- EuPd$_{2}$Cu$_{3}$ (P6/mmm): r2SCAN density of states at the Fermi level 0.79 per eV per atom
- Ni2GaAl3 (P-4m2): r2SCAN average partial charge on nickel by Bader partitioning -2.56 e, average partial charge on gallium by Bader partitioning 0.03 e, average partial charge on aluminum by Bader partitioning 1.70 e
- CrHf$_{3}$Se$_{6}$ (R$\bar{3}$): r2SCAN bulk modulus K 48 GPa
- C$_{10}$H$_{9}$NO$_{4}$ (P$\bar{1}$): r2SCAN+rVV10 elastic stiffness constant C$_{11}$ 16.9 GPa, elastic stiffness constant C$_{12}$ 11.0 GPa, elastic stiffness constant C$_{13}$ 10.5 GPa, elastic stiffness constant C$_{22}$ 46.7 GPa, elastic stiffness constant C$_{23}$ 20.3 GPa, elastic stiffness constant C$_{33}$ 23.7 GPa